Computed values

| Crystal | Space group | Case | Method | Remark | net magnetic moment μ [μ_B/atom] |
|---|---|---|---|---|---|
| Fe3As(0001) surface | #194 | 6.3 Å thin film | r²SCAN+rVV10 | - | 2.20 |
| MnFrBr3 | #194 | - | LDA+U+SOC | not the ground state | 1.00 |
| BaAgCrTe3 | P21/m | (010) surface, 8.5 Å film | DFT-r2SCAN | - | 0.50 |
| PuI3 | #63 | - | HISS | - | 1.25 |
| IrMnMoSi(110) surface | #216 | 6.3 Å thin film | vdW-DF | doubtful | 0.63 |
| Bi8Mg4Eu3Sr | #38 | - | HSEsol | - | 1.31 |
| CrLaF6(001) surface | #225 | 4.2 Å thin film | DFT-r2SCAN | - | 0.38 |
| NiPdCo6(11-20) surface | #156 | 3.8 Å thin film | DFT-HSE06 | doubtful: the run may have ended in a false, metastable or unconverged electronic or spin state | 1.75 |